Compound  Symmetry  System  Theory  Remark  Result
Co₅Ni₃  Cmmm  -  r²SCAN  -  lattice parameter along the a axis 6.965 Å; unit cell dimension b 7.089 Å; unit-cell edge length c 3.450 Å
NiCuIn₃  P3m1  v(In)⁰ defect (next to 3 Cu, 6 In and 2 Ni), 30-atom cell  r²SCAN  doubtful  average DOS within approximately ±0.4 eV of the Fermi level 0.294 states/eV per atom